First-principles data

[DFT (PBEsol)] NiAl2 in P-3m1, -0.8% uniaxial strain along [0001]: lowest optical-branch frequency at the BZ center (negative for an imaginary mode) = 175.2 cm^-1